compound & symmetry & theory & remark & result \\
\hline
tetragonal Th3Al2 & No. 127 & r2SCAN meta-GGA & - & absorption cross section per unit volume of a small sphere in water from 400 to 700 nm 11 μm²/μm³; absorption cross section per unit volume of a small sphere in water from 700 to 1350 nm 3.2 μm²/μm³ \\
LuPu2O6 & Immm & r2SCAN+U & - & D(E_F) 0.12 per eV per atom \\
monoclinic CrRh8Pt2 & No. 12 & r2SCAN meta-GGA & - & ρλ along the worst axis 7.47 ×10⁻¹⁶ Ω m²; current spin polarisation P 41 % \\
orthorhombic Li3Sr3Ni4N4 & No. 71 & r2SCAN meta-GGA & - & maximum spin moment within an atomic sphere 0.26 μB \\
tetragonal Sr2ZnAl7 & No. 115 & r2SCAN meta-GGA & - & volume per atom 21.8 Å^3/atom \\
hexagonal La3IrAl3Sn2 & No. 189 & r2SCAN meta-GGA & - & D(E_F) 0.27 per eV per atom \\
cubic Ni8IrS8 & No. 225 & r2SCAN meta-GGA & - & average net Bader charge per Ni atom 0.50 e; average net Bader charge per Ir atom 0.57 e; average net Bader charge per S atom -0.57 e \\
monoclinic MnTiTe4 & No. 10 & r2SCAN+rVV10 & - & ρλ along the worst axis 46.1 ×10⁻¹⁶ Ω m²; current spin polarisation P 27 % \\
monoclinic AgBrCl & No. 8 & HSE06 hybrid DFT & - & calculated direct band gap 1.44 eV \\
C15H10F2N2O5 & Pc & r2SCAN+rVV10 & - & mean atoms-in-molecules (AIM) basin volume for C 9.2 Å^3; mean atoms-in-molecules (AIM) basin volume for H 5.6 Å^3; mean atoms-in-molecules (AIM) basin volume for O 15.4 Å^3; mean atoms-in-molecules (AIM) basin volume for N 10.4 Å^3; mean atoms-in-molecules (AIM) basin volume for F 14.1 Å^3 \\
TaW3 & R-3m & r2SCAN meta-GGA & - & calculated band gap with SOC 0.00 eV \\
orthorhombic Ba2SnS4 & No. 40 & r2SCAN+rVV10 & - & mean atoms-in-molecules (AIM) basin volume for Ba 27.5 Å^3; mean atoms-in-molecules (AIM) basin volume for Sn 18.0 Å^3; mean atoms-in-molecules (AIM) basin volume for S 33.8 Å^3 \\
clinopyroxene cobalt metagermanate & - & r2SCAN+U shifted to the HSE06 gap & - & optical absorption edge at 1 μm⁻¹ (direct transitions only) 3.98 eV; calculated blueshift of the absorption onset from the bandgap 1.05 eV; optical absorption edge at 10 μm⁻¹ (direct transitions only) 4.80 eV; 589 nm absorption coefficient due to k-conserving transitions 0.00 per μm; maximum theoretical PV efficiency for a 0.5-micrometer-thick absorber (direct absorption only) 0.4 % \\
Ba2Sr3Ge3Si4 & P-62m & r2SCAN meta-GGA & metallic, and in good metals electrons carry most of the heat & Pugh's ratio B/G 1.50; longitudinal wave velocity 4.50 km s⁻¹; S-wave velocity V_S 2.67 km s⁻¹; average sound velocity 2.96 km s⁻¹; θ_Debye 293 K; κ_ph,min 0.61 W/mK \\
cubic Cs2CuScBr6 & No. 225 & r2SCAN+rVV10 & - & first-neighbor distance r(Sc–Br) 2.66 Å; first-neighbor distance r(Cu–Br) 2.67 Å; first-neighbor distance r(Cs–Br) 3.76 Å \\
rhombohedral LiErS2 & No. 166 & r2SCAN meta-GGA & - & m_n* parallel to the (001) plane 0.43 m0; c-axis electron effective mass 0.56 m0 \\
tetragonal CaLaRh2 & No. 123 & r2SCAN meta-GGA & - & reflectivity at 450 nm 44 %; reflectivity at 550 nm 48 %; reflectivity at 633 nm 54 %; reflectivity at 650 nm 55 % \\
tetragonal Ru2TiIn & No. 123 & r2SCAN meta-GGA & - & volume per atom 15.4 Å^3/atom \\
ScTi4Pt5 & P4/mmm & r2SCAN meta-GGA & - & volume per atom 15.7 Å^3/atom \\
CrTi3Sb2(PO4)6 & P1 & r2SCAN+U shifted to the HSE06 gap & - & static index of refraction (electronic only) 2.01; electronic dielectric constant 4.03; refractive index n (λ = 589 nm) 1.71; Δn(λ → ∞) 0.263; birefringence Δn at 589 nm 0.510; optical absorption edge at 1 μm⁻¹ (direct transitions only) 1.29 eV \\
K2Ti8O17 & C2/m & r2SCAN shifted to the HSE06 gap & - & optical absorption edge at 1 μm⁻¹ (direct transitions only) 4.58 eV; calculated blueshift of the absorption onset from the bandgap 0.07 eV; optical absorption edge at 10 μm⁻¹ (direct transitions only) 4.87 eV; 589 nm absorption coefficient due to k-conserving transitions 0.00 per μm; maximum theoretical PV efficiency for a 0.5-micrometer-thick absorber (direct absorption only) 0.0 % \\
trigonal BaAu2Ga2Sn & No. 164 & r2SCAN meta-GGA & - & Drude plasma energy ħΩ_p 5.33 eV; root-mean-square Fermi velocity 8.32 ×10⁵ m/s; product of resistivity and mean free path 15.4 ×10⁻¹⁶ Ω m²; plasma frequency along the direction where it is lowest 2.78 eV; largest intraband plasma frequency 6.22 eV; ρλ product along the best axis 11.7 ×10⁻¹⁶ Ω m² \\
tetragonal La5Ru2Au & No. 140 & r2SCAN meta-GGA & - & imaginary part of the dielectric constant due to interband transitions at 0.5 eV 105; imaginary part of the dielectric constant due to interband transitions at 0.75 eV 64; imaginary part of the dielectric constant due to interband transitions at 1 eV 50; imaginary part of the dielectric constant due to interband transitions at 1.25 eV 37; imaginary part of the dielectric constant due to interband transitions at 1.5 eV 30; imaginary part of the dielectric constant due to interband transitions at 2 eV 22 \\
orthorhombic SrCa2Zn2 & No. 65 & r2SCAN meta-GGA & - & stiffness matrix element C11 47.1 GPa; stiffness matrix element C12 18.4 GPa; stiffness matrix element C13 22.3 GPa; stiffness matrix element C22 33.0 GPa; stiffness matrix element C23 18.6 GPa; stiffness matrix element C33 33.8 GPa \\